{"compound": "ordered Si₀.₅Ge₀.₅C", "space_group": "Ama2, #40", "method": "PBEsol", "remark": "doubtful: the cell and its end members may not have kept one structure", "energy of mixing from SiC and GeC in the Ama2 structure [meV/atom]": 40.08}